Calculated properties

SevenNet-0+D3(BJ) (machine-learned potential) predicts that a (010)-oriented InAl4As2Sb3 surface in Cm (8.5 Å slab) has a surface energy of 0.64 J/m².